Simulation summary

Within PBEsol, ordered In0.25Al0.75As [Cc] is found to have a density of 4.264 g/cm^3, a mean nearest-neighbour distance of 2.474 angstrom, a unit cell dimension a of 14.16 angstrom, a unit cell dimension b of 8.172 angstrom, a cell parameter along the c axis of 7.075 angstrom and a β angle of the conventional unit cell of 109.5 deg.